First-principles data

crystal  space group  case  theory  theoretical smallest direct gap [eV]
Ga3SeS2  C2/m  +1.6% biaxial strain in the (010) plane, other dimensions held  HSE06@PBE  1.940